Computed values

r²SCAN gives a dangling bond on an N atom bonded to two Si, near the Si₃N₄–Si(001) interface (4.1 Å into the amorphous Si3N4 from interface 2, total charge 0, reaction: N• + H2 → N-H + H) (remark: one path at one site in one model; the start was held apart, and is no minimum; the H2 is bound to the site; the released atom ends up bonded, not free; a doubtful saddle; no saddle lies above both ends; a carrier stays in the bands, so the reacting atoms have another charge; only H's modes are counted; not checked against measurements) a forward-barrier shift from zero-point motion with hydrogen of 0.000 eV, a change in forward barrier height due to zero-point energy, deuterated of 0.000 eV, a ΔE_ZPE,rev (H) of -0.084 eV, a change in reverse barrier height due to zero-point energy, D case of -0.059 eV, a ZPE correction to the reaction energy (H) of 0.084 eV and a ΔZPE of reaction for D of 0.059 eV.
HSE06 on r2SCAN geometries predicts that an O atom (bonded to 3 In; 3.05 Å from the defect) at an O vacancy (charge 0; the missing O was bonded to 3 In; nearest metals In at 1.9 Å, In at 2.0 Å, In at 3.0 Å, Zn at 3.3 Å and In at 3.6 Å) in amorphous InGaZnO4 of low density (4.75 g/cm³) (remark: such values missed their lab check; a learned potential made the glass) has a ¹⁷O QCC (C_Q) of 4.45 MHz.
r²SCAN gives an O atom (bonded to 4 Zn; 3.68 Å from the defect) at interstitial H (charge -1; as a hydroxyl; nearest metals Zn at 2.4 Å, Zn at 2.5 Å, Zn at 2.6 Å, Zn at 2.6 Å and Zn at 2.7 Å) in amorphous In-Zn-O with In:Zn = 1:3 (remark: such values missed their lab check; a learned potential made the glass; it may ionize in a larger cell; metals trap two of the electrons, and in HSE06 such forms are almost never as stable as charge +1) a ¹⁷O QCC (C_Q) of 3.39 MHz and an electric-field-gradient (EFG) asymmetry η of 0.23.
harmonic transition-state theory on rev-vdW-DF2 gives the reaction cyclo[C(CH2CH3)(O)CHCHCHCHCH]* → PhEt* + O* on Mo(321) (PhEt: ethylbenzene) (remark: this method missed its lab check on barriers) a log10(kf/s⁻¹) at 200 °C of 10.3, a log10(kf/s⁻¹) at 300 °C of 10.7, a log10(kf/s⁻¹) at 400 °C of 11.0 and a log10(k_rev/s⁻¹) at 300 °C, per site at unit coverages of -3.4.
r2SCAN+rVV10 gives the reaction Si-O + NH3 → Si-NH2 + H-O of one molecule with one Si-O bond in borophosphosilicate glass with three B and two P to 14 Si (modelled as Si28B6P4O75) (at one 1.61 Å bond picked as typical, with the attacked Si bonded to 4 O, and the leaving O to 2 Si at an angle of 139° to the bond, in the product) (remark: the glass is a bond-switching model; other bonds change too) a Si(attacked)–O(leaving) distance of 3.77 Å, an internuclear distance r between the attacked silicon and the nitrogen of the attacking molecule of 1.75 Å, a d(N_molecule–H_transferred) of 3.39 Å and a distance between the leaving O and the transferred H of 0.98 Å.
ωB97M-V/SMD//B3LYP-D4 with no outer waters predicts that [PdCl₄]2- in aqueous media (four-coordinate square planar, total spin 0) has an IAO charge on Pd of 0.66 e and a mean partial charge per chlorine ligand in the intrinsic atomic orbital basis of -0.66 e.
ωB97M-V//ωB97X-D3(BJ) gives the gas-phase dissociation W(tBu)Cl5⁺ (rearranged) → WCl5 + tBu⁺ (remark: not checked against measurements) a ΔE of dissociation at 0 K of 0.49 eV.
PBE0-D3(BJ) on r2SCAN+rVV10 geometries predicts that one CO molecule in amorphous SiBCN with 8% H (modelled as Si28B24N54C8H10) (at one cell's lowest site, centred 2.75 Å from the nearest atom of the undisturbed glass, closest contact C to Si 2.05 Å) (remark: not checked against measurements; the glass is a bond-switching model; bonds of the glass change; for the intact gas, which may also react with the glass; counted from a lower form of the glass) has an incorporation energy E_inc (free-gas reference, negative means bound) of -0.58 eV.
scalar-relativistic LDA gives an isolated pair of neutral Ca and Pt atoms (lowest electronic state found, head-on collision, by centre-of-mass energy) (remark: not checked against measurements) a closest-approach distance at 300 eV of 0.849 Å, a closest-approach distance at 1000 eV of 0.626 Å and a closest-approach distance at 3000 eV of 0.444 Å.
r2SCAN-D4//ωB97X-D3(BJ) predicts that the gas-phase ion-pair formation e⁻ + SiH2(OH2) → SiH2⁻ + H2O⁺ + e⁻ (remark: not checked against measurements) has a thermochemical onset at 0 K of 11.66 eV.
ωB97M-V//ωB97X-D3(BJ) gives gaseous Rh(O)H2 (name: dihydridooxorhodium) a ground-state 2S + 1 value of 2.
ωB97M-V/C-PCM//B3LYP-D4 gives the formation of Ge(OH)₂(ONH₂)(SiH₃) and SiH₄ from NH₂OH and Ge(OH)₂(SiH₃)₂ in aqueous solution (1 M in pure H2O, no dissociation, no explicit solvent waters) (remark: checked against only a few measurements) a free energy of reaction ΔGr (T = 25 °C) of -35.5 kJ mol⁻¹.